With HISS, we obtain for a two-dimensional crystal of MoWSSe3 [P2/m] (2 ML) a calculated smallest direct gap of 1.970 eV. Calculations on a two-dimensional crystal of V2MgCl6 [C2/m] (1-layer) with rVV10 (remark: not the ground state; doubtful) yield a hole mass (harmonic mean over directions) of 4.084 m_e.